{"compound": "Sc6Ge2BiTe3", "space_group": "C2/m", "method": "DFT-r2SCAN", "width of hyperbolic range [eV]": 0.00, "mean interband ε2 from 800 to 2500 nm": 8.1}
{"compound": "Hf6ZnAl2", "space_group": "P-62m", "method": "DFT-r2SCAN", "width of hyperbolic range [eV]": 0.00, "mean interband ε2 from 800 to 2500 nm": 21}
{"compound": "Y2Pt4AgAl3", "space_group": "P-4m2", "method": "DFT-r2SCAN", "width of hyperbolic range [eV]": 0.00, "mean interband ε2 from 800 to 2500 nm": 44}
{"compound": "Sc5Pd2As", "space_group": "I4/mcm", "method": "DFT-r2SCAN", "width of hyperbolic range [eV]": 0.00, "mean interband ε2 from 800 to 2500 nm": 41}